Calculations on a vacant Ga site with added H near the interface between amorphous HfO2 and the amorphous InGaZnO4 beneath it (within non-crystalline InGaZnO4, 1.0 Å from interface no. 1) with HISS (remark: one site in one model; a metastable level in HSE06; includes a wider rearrangement of the stack; an unsure charge correction; the same calculation in HSE06 missed its lab check) yield an E_t − E_v (+3/+2), a-InGaZnO4 of 2.36 eV.

Calculations on near-interfacial V_O defect with one N atom added, a-SiO2 on a-InGaZnO4 (within non-crystalline InGaZnO4, 6.3 Å from interface no. 2) with DFT-HSE06 (remark: one site in one model; the glass itself may hold the carrier; includes a wider rearrangement of the stack; an unsure charge correction; its depth differs with its charge; this method missed its lab check) yield an E_t − E_v (+5/+4), a-InGaZnO4 of 1.64 eV and an E_t − E_v (+4/+3), a-InGaZnO4 of 1.82 eV.

With TASK, we obtain for an O vacancy with 2 N in place of 2 O beside it near the interface of amorphous Al2O3 on amorphous InGaZnO4 (1.2 Å into the amorphous Al2O3 from interface 1) (remark: one site in one model; one charge is only metastable; the glass itself may hold the carrier; includes a wider rearrangement of the stack; an unsure charge correction; the same calculation in HSE06 missed its lab check) an E_t − E_v (+5/+4), a-InGaZnO4 of -0.03 eV.